Computed values

Crystal, Symmetry, System, Theory, Average DOS within approximately ±0.2 eV of the Fermi level [states/eV per atom]
CuAlGe, "F-43m, no. 216", "(1 1 0) surface plane, 10.1 Å slab", r2SCAN+D3(BJ)-ATM+SOC, 0.321
La3PAs2, "Immm, no. 71", "(0 0 1) surface plane, 12.9 Å slab", BEEF-vdW, 0.206